1. Ag4Al5 [P-1], (001) surface, 13.5 Å film: DFT-r2SCAN (remark: doubtful) density of states within about 0.2 eV of the Fermi level 0.302 states/eV per atom
2. SnSeTe [Pnma], (110) surface, 7.8 Å film: DFT (LDA) density of states within about 0.2 eV of the Fermi level 0.401 states/eV per atom